Computed values

BiNi2ScO6 [No. 146]; DFT-r2SCAN; volume 11.3 Å³ per atom